First-principles data

According to SOGGA11, Pb3SnTi12 in #44 (remark: doubtful: it includes the strain energy of another functional's geometry) has a mixing enthalpy with respect to Cmcm Ti3Sn and Cmcm Ti3Pb of -0.031 meV per atom.